DFT results

| Formula | Space group | Functional | Result |
|---|---|---|---|
| Mg₂SnSe₄ | #65 | r²SCAN+rVV10 | volume 23.3 Å³/atom |
| TiW₇ | #123 | r2SCAN | density 17.50 g/cm³; energy above competing phases 0 meV/atom; cohesive energy 7.62 eV/atom; states at Fermi level 0.35 per eV per atom |